First-principles data

formula & symmetry & system & theory & result \\
\hline
ordered Cd₀.₄Zn₀.₆Se & No. 119 & biaxial ε_∥ = +2.4%, (001) plane & HSE & calculated direct band gap 1.787 eV; harmonic mean of the directional hole effective masses 0.345 m0; elastic strain energy 5.507 meV atom⁻¹; average in-plane stress (tensile positive) 1.422 GPa \\
TlZnCdBO3Cl2 & R3 & at 0.5 GPa & DFT-LDA & calculated direct band gap 3.644 eV \\